Simulation summary

When gaseous Pt(MeCp)Me2(NH2)⁺ (doublet, cation of: amidodimethyl(methylcyclopentadienyl)platinum) is calculated with ωB97X-D3(BJ), the Hirshfeld spin population on each methyl ligand is 0.01 and the Hirshfeld spin population on the amido ligand is 0.61.